Calculated properties

We ran PET-MAD-S 1.6+D3(BJ) (machine-learned potential) on Sc2InN3 (P-3m1) (at 2 GPa) and found that its lattice thermal conductivity (κ$_{xx}$ + κ$_{yy}$ + κ$_{zz}$)/3 at room temperature is 17.29 W/(m K), its phonon thermal conductivity κ$_{ph}$ in the plane normal to c at room temperature is 18.47 W/(m K), its κ$_{L}$,c(300 K) is 14.94 W/(m K) and its mean κ$_{lat}$ of the monoisotopic crystal at room temperature is 17.32 W/(m K).